Simulation summary

[r²SCAN] BiPr2O2 (I4/mmm): density of states within about 0.2 eV of the Fermi level = 0.678 states/eV per atom, spin polarisation near the Fermi level = 78.52 %, largest spin moment on one atom = 1.918 μB
[HSE06] (100)-oriented Cu2YSi2 surface (I4/mmm), 7.9 Å slab: density of states within about 0.2 eV of the Fermi level = 0.308 states/eV per atom
[r²SCAN+SOC] (010)-oriented Pd2Ca2Ge surface (C2/c), 11.2 Å slab: density of states within about 0.2 eV of the Fermi level = 0.478 states/eV per atom
[r²SCAN] rubidium pentafluoroantimonate(III) (Cmcm): lattice constant a = 6.401 Å, lattice constant b = 13.67 Å, lattice constant c = 6.818 Å, density = 4.315 g/cm³, mean distance to the nearest neighbour = 2.248 Å, shortest distance between two atoms = 1.963 Å
[HSE06] Rh5NbZr6 (C2/m), Sc atom occupying a Zr lattice site (next to 2 Nb and 6 Rh), 1/12 substitution: density of states within about 0.4 eV of the Fermi level = 0.527 states/eV per atom
[r²SCAN+D3(BJ)-ATM] BaCaSi (Pnma), (010) surface, 10.0 Å film: ionization potential = 2.67 eV
[r²SCAN] In5Rh (I4/mcm): lattice constant a = 7.076 Å, lattice constant c = 10.79 Å
[PET-OMat-S (machine-learned potential)] TlV3Nb2 (Amm2): energy of formation = 0.22 eV per atom
[PBEsol] MgCuAs (P63mc), (10-10) surface, 10.6 Å film: surface energy = 1.16 J/m²
[PBEsol] (010)-oriented ULi2Te3 surface (C2/m), 6.4 Å slab: largest spin moment on one atom = 2.105 μB
[r²SCAN+rVV10+SOC] Ta5V5Si6 (Amm2), neutral Ta vacancy (next to 5 Si, 6 Ta and 4 V), 32-atom cell, from the pure elements (remark: doubtful: it includes the strain energy of another functional's geometry): defect formation energy = 3.13 eV
[PBEsol] Co2LiGe (P4/mmm): theoretical band gap = 0.00 eV